the second transition state in the aqueous cleavage of the Si-N bond of Si(NH2)3-NHSi(CH3)3 (a cluster model of SiCN) by acid hydrolysis with H3O⁺ (3 further explicit waters, etchant at 1 mol/L, associative path; at this point: H transfer) was studied in B3LYP-D4/C-PCM, where its d(Si–N) for the bond to the leaving group equals 1.771 Å and its magnitude of the unstable-mode frequency equals 294 cm^-1.
the fourth transition state in the aqueous cleavage of the Si-N bond of Si(NH2)3-NH2 (a cluster model of silicon nitride) by water (helped by HF) (3 further explicit waters, etchant at 1 mol/L, associative path; at this point: Si-N breaks) was studied in B3LYP-D4/C-PCM, where its d(Si–N) for the bond to the leaving group equals 2.793 Å and its magnitude of the unstable-mode frequency equals 60 cm^-1.
the first intermediate in the aqueous cleavage of the Si-N bond of Si(OH)3-NH2 (a cluster model of silicon nitride) by acid hydrolysis with H3O⁺ (6 further explicit waters, etchant at 1 mol/L, associative path; at this point: adduct) was studied in B3LYP-D4/C-PCM, where its d(Si–N) for the bond to the leaving group equals 1.934 Å.
Within B3LYP-D4/C-PCM, the second intermediate (IM2) in Si-N bond cleavage by H2SO4(aq) in silicon nitride modeled as the cluster SiF3-N(SiH3)2 (3 further explicit waters, etchant at 1 mol/L, its parts already together, associative path; at this point: adduct) is found to have a d(Si–N) for the bond to the leaving group of 1.850 Å, a Si–O distance to the incoming group of 1.691 Å and a new bond–leaving group bond angle of 117 °.